DFT results

Crystal, Space group, Case, Method, Result
orthorhombic Sn3GeO8, No. 71, gallium in an interstitial position, "r2SCAN, against HSE06's band edges", depth of the deepest CTL from the closest band edge 0.34 eV
MoRe2Se4, P1, As on Se's site, "r2SCAN+rVV10, against HSE06's band edges", depth of the deepest CTL from the closest band edge 0.49 eV; acceptor CTL w.r.t. VBM 0.49 eV; classical barrier for nonradiative carrier capture 4.32 eV; peak position of the acceptor luminescence band 1.09 eV
orthorhombic Th2Se5, No. 60, chromium-for-thorium substitution, "r2SCAN, against HSE06's band edges", depth of the deepest CTL from the closest band edge 0.52 eV
In7AlSb8, F-43m, interstitial H, "r2SCAN+rVV10, against HSE06's band edges", depth of the deepest CTL from the closest band edge 0.27 eV; donor CTL below the CB minimum 0.27 eV; acceptor CTL w.r.t. VBM 0.32 eV; H⁺ interstitial formation energy at the valence band edge 1.51 eV